Simulation summary

| Crystal | Case | Functional | Remark | d33,f (clamped film, out-of-plane) [pm/V] |
|---|---|---|---|---|
| Sc-substituted wurtzite GaN (50% cation-site substitution) | (0001) thin film under -3% biaxial strain, one quasirandom Ga$_{24}$Sc$_{24}$N$_{48}$ supercell, monodomain state | r²SCAN+rVV10 | this method missed its lab check | 5.90 |